| crystal | space group | system | theory | remark | highest phonon wavenumber at q = 0 (without LO–TO splitting) [1/cm] |
|---|---|---|---|---|---|
| beryllium mercury sulfide (Be₃HgS₄) | P4̄3m | - | GGA-PBEsol | without LO-TO splitting | 555 |
| cesium rubidium potassium chloride (CsRbK₂Cl₄) | P2/m | - | GGA-PBEsol | without LO-TO splitting | 151 |
| C₈H₆F₃NO | P1̄ | 3 GPa | rVV10 | without LO-TO splitting | 3326 |
| uranium palladium antimonide (UPdSb₂) | P4/nmm | - | GGA-PBEsol | not the ground state; without LO-TO splitting | 180 |
| Al₂NiIr₂CoHf₂ | P4̄m2 | - | GGA-PBEsol | without LO-TO splitting | 311 |
| PbHg2Se2Te | P3m1 | - | PET-OMAD-S (machine-learned potential) | without LO-TO splitting | 130 |
| intermetallic Co₂Pd₃Ni | C2/m | - | MACE-MPA-0 (machine-learned potential) | without LO-TO splitting | 210 |
| chromium tantalum niobium carbide (CrTa₄NbC₆) | P2/m | - | GGA-PBEsol | without LO-TO splitting | 714 |
| intermetallic Zr₃Bi₂Ga | Cmcm | - | GGA-PBEsol | without LO-TO splitting | 205 |
| SrPdP | P63/mmc | - | GGA-PBEsol | without LO-TO splitting | 317 |
| intermetallic BaSc₄Ga₅ | P4/mmm | - | PET-OMAD-S (machine-learned potential) | without LO-TO splitting | 233 |
| intermetallic InAg₂Sn₄ | C2/m | - | PET-OMat-S (machine-learned potential) | without LO-TO splitting | 132 |